Simulation summary

We ran TASK on an O vacancy near the interface of amorphous HfO2 on amorphous InGa3Zn2O8 (2.5 Å into the amorphous InGa3Zn2O8 from interface 1) (remark: one site in one model; a metastable level in HSE06; the glass itself may hold the carrier; includes a wider rearrangement of the stack; a lower structure may be missing; the same calculation in HSE06 missed its lab check) and found that its Fermi level above the amorphous InGa$_{3}$Zn$_{2}$O$_{8}$ VBM at which charge states +2 and +1 have equal formation energy is 2.37 eV.
We ran HSE on substitutional tin (Sn_Ga) with additional hydrogen near the a-Al$_{2}$O$_{3}$/a-InGa$_{3}$Zn$_{2}$O$_{8}$ heterointerface (6.3 Å into the amorphous InGa3Zn2O8 from interface 1) (remark: one site in one model; one charge is only metastable; the glass itself may hold the carrier; includes a wider rearrangement of the stack; its depth differs with its charge; this method missed its lab check) and found that its Fermi level above the amorphous InGa$_{3}$Zn$_{2}$O$_{8}$ VBM at which charge states +2 and 0 have equal formation energy is 3.37 eV.